formula & space group & system & theory & defect formation energy [eV] \\
\hline
PdCu$_{2}$Be$_{6}$ intermetallic & Imma & neutral v$_{Be}$, Be-rich & r2SCAN+rVV10 & 1.76 \\
As2 Be2 Ca3 S2 & R-3m & neutral v$_{S}$, S-rich & r2SCAN+rVV10 & 5.39 \\
Pt$_{3}$Cd$_{7}$ intermetallic & Imm2 & neutral v$_{Pt}$, Pt-rich & r2SCAN meta-GGA & 0.11 \\
mercury titanium tantalum oxide Hg$_{4}$Ti$_{6}$Ta$_{4}$O$_{25}$ & P2 & neutral v$_{O}$, O-rich & r2SCAN+U & 0.37 \\